| Formula | Space group | System | Method | Remark | Reduction of the lattice thermal conductivity at 300 K [%] | Added thermal resistivity at 300 K [m K/kW] |
|---|---|---|---|---|---|---|
| ZnInGaO4 | R3m | Gd on Zn's site, ordered model, charge +1, no free-carrier scattering, 1e20 defects/cm³, averaged over directions | HSE06 (partly with r²SCAN force constants) + T-matrix and Boltzmann transport | the same calculation in r2SCAN missed its lab check on dopants that give free carriers; the defect's scattering is probably a little low; the real, disordered material conducts heat much less well; probably a little high, from the phonon mesh | 31 | 18 |
| α-Al2O3 | R-3c | Cr on Al's site, charge -1, 4 unpaired electrons, no free-carrier scattering, 1e20 defects/cm³, averaged over directions | r²SCAN + T-matrix and Boltzmann transport | this method missed its lab check on dopants that give free carriers; the defect's scattering is probably a little low; leaves out scattering by the defect's spin or reorientation | 27 | 9.4 |
| hexagonal GaN | - | B interstitial defect, q = +1, defect density 1×10²⁰ cm⁻³, without phonon-carrier scattering, orientational average | HSE06 (partly with r²SCAN force constants) + T-matrix and Boltzmann transport | the same calculation in r2SCAN missed its lab check on dopants that give free carriers; the defect's scattering is probably a little low | 47 | 3.8 |
| zinc-blende GaAs | - | Zn interstitial defect, q = +1, S = 1/2, n_def = 1 × 10²⁰ cm⁻³, no scattering by free electrons or holes | PBEsol (partly with r²SCAN force constants) + T-matrix and Boltzmann transport | the same calculation in r2SCAN missed its lab check on dopants that give free carriers; the defect's scattering is probably a little low; leaves out scattering by the defect's spin or reorientation; from a small supercell, whose images affect the defect strongly | 39 | 18 |